DFT results

AsSbSe$_2$Te, freestanding sheet, two layers, turned 180°, Se over Te by HSE06@PBE (remark: doubtful) => electron affinity (EA) 4.50 eV
TiGaAl$_2$Sb$_2$As$_2$ [P$\bar{4}$m2], 2 + 2 superlattice by PET-OMat-S (machine-learned potential) => atomic volume 27.2 A^3/atom
HgZnSiSe2S2 [C2], 1 + 1 superlattice by DFT (PBEsol) => avg. distance from Se to its 3 NNs 2.460 Å, avg. distance from S to its 3 NNs 2.367 Å
CoPtNi$_4$Cu$_2$ [P3m1], 2 + 2 superlattice by DFT (PBEsol) => theoretical density 11.14 g cm⁻³, nearest-neighbor distance averaged over all atoms 2.456 Å, lattice parameter a 2.549 Å, length of lattice vector c 32.63 Å, avg. distance from Co to its 12 NNs 2.505 Å, avg. distance from Pt to its 12 NNs 2.609 Å
TiAlW$_4$ [Cmme], 2 + 2 superlattice by PET-OMat-S (machine-learned potential) => atomic volume 16.0 A^3/atom
Pd$_2$SnPtTe$_4$ [Pm], 1 + 1 superlattice by PET-OMAD-S (machine-learned potential) => frequency of the highest optical mode at Γ in the computed cell 193.8 1/cm
WSeS [P$\bar{3}$m1], 4 + 4 superlattice by PET-OMat-S+D3(BJ) (machine-learned potential) => bulk modulus B 59 GPa
Al$_2$LaYO$_6$ [R32], 1 + 1 superlattice by DFT (PBEsol) (remark: doubtful) => harmonic average of the effective mass of holes over crystal directions 0.984 mₑ
SnZnTe$_2$, freestanding sheet, two layers, parallel, Te over a hollow by PBEsol+D3(BJ) (remark: doubtful) => electron affinity (EA) 5.36 eV
PbSe, sheet, two layers, turned 180°, Pb over a hollow by rVV10 => calculated E$_{gap}$ 0.33 eV
Ge$_2$SbScSe$_5$, freestanding sheet by r2SCAN+rVV10 (remark: doubtful: it includes the strain energy of another functional's geometry) => formation enthalpy -0.65 eV atom⁻¹
Ba$_4$TeSe$_3$ [Pm$\bar{3}$m] by PBE+D3 => calculated E$_{gap}$ 1.82 eV
Mg$_3$In$_3$Si$_2$ [Pm] by DFT (PBEsol) => average DOS within approximately ±0.4 eV of the Fermi level 0.370 states/eV per atom
V$_3$Ni [Pm$\bar{3}$n] by DFT (PBEsol) => atomic volume 12.3 A^3/atom
CsCl-type CrFe, 1 + 1 superlattice by MEAM (force field) => bulk modulus B 182 GPa
CaAl2Si2-type BaCd2As2 [P-3m1] by DFT (PBEsol) (remark: doubtful: it includes the strain energy of another functional's geometry) => formation enthalpy -0.62 eV atom⁻¹
LaTeF [P6$_3$mc] by DFT (PBEsol) => bulk modulus B 54 GPa
PdPtGeSi [Pmn2$_1$], 2 + 2 superlattice by PET-OMAD-S (machine-learned potential) => G$_{VRH}$ 57.65 GPa, Young's modulus (Voigt–Reuss–Hill average) 154.3 GPa
SnS$_2$, freestanding sheet, two layers, parallel, S over S by DFT-LDA => valence band maximum below the vacuum level 6.90 eV
TiSnS$_2$TeSe [P3m1], 2 + 2 superlattice by PBE+D3(BJ) => atomic volume 22.9 A^3/atom
NbTiN$_2$ [P$\bar{3}$m1] by MACE-MPA-0 (machine-learned potential) => G$_{VRH}$ 158.7 GPa, Young's modulus (Voigt–Reuss–Hill average) 410.7 GPa, second-order elastic constant C$_{11}$ 569.4 GPa, second-order elastic constant C$_{12}$ 204.8 GPa, second-order elastic constant C$_{13}$ 207.3 GPa, second-order elastic constant C$_{33}$ 611.4 GPa
InS, sheet by PBE+D3(BJ) => electron affinity (EA) 4.56 eV
zinc-blende AlAs [F-43m] by DFT (PBEsol) => G$_{VRH}$ 38.69 GPa, Young's modulus (Voigt–Reuss–Hill average) 97.72 GPa, second-order elastic constant C$_{11}$ 104.0 GPa, second-order elastic constant C$_{12}$ 51.00 GPa, second-order elastic constant C$_{44}$ 49.89 GPa, ν$_H$ 0.263 [observed: shear modulus 44 GPa, Young's modulus 116 GPa, C11 119.9 GPa (zincblende), C12 57.5 GPa (zincblende), C44 59.5 GPa (zinc blende, 300 K), Poisson's ratio 0.26 (zincblende)]
Sr$_4$TeSe$_3$ [Pm$\bar{3}$m] by revTPSS => electron effective mass m* 0.37 mₑ
TaTiNb$_2$Re$_4$ [P2$_1$/m], 2 + 2 superlattice by DFT (PBE) => atomic volume 16.1 A^3/atom
PbI$_2$, freestanding sheet, two layers, turned 180°, I over I by PBE+D3(BJ) => lattice parameter a 4.536 Å, nearest-neighbor distance averaged over all atoms 3.241 Å, separation of the outermost nuclei along the surface normal 11.71 Å, centre-to-centre interlayer spacing 7.887 Å
CdHg$_2$Zn$_3$S$_6$ [Cm] by DFT (PBE) => electron effective mass m* 0.09 mₑ
PbBr$_2$, freestanding sheet, two layers, parallel, Br over Br by rev-vdW-DF2 => valence band maximum below the vacuum level 7.09 eV
PtNiZn$_2$ [Pmmm] by DFT (PBEsol) => average DOS within approximately ±0.4 eV of the Fermi level 0.311 states/eV per atom
rhombohedral LaAlO3 [R-3c] by SevenNet-0 (machine-learned potential) => formation enthalpy -3.34 eV atom⁻¹ [observed: formation enthalpy -3588 kJ/mol for La2Al2O6 (298 K)]
Cu2MnIn [Fm-3m] by DFT (PBEsol) => average DOS within approximately ±0.4 eV of the Fermi level 0.379 states/eV per atom, spin polarization P close to the Fermi level -16.83 %, highest spin magnetic moment among all atomic sites 3.543 Bohr magnetons
TiVGe$_2$Si$_2$ [F222], 1 + 1 superlattice by DFT (PBE) => avg. distance from V to its 10 NNs 2.698 Å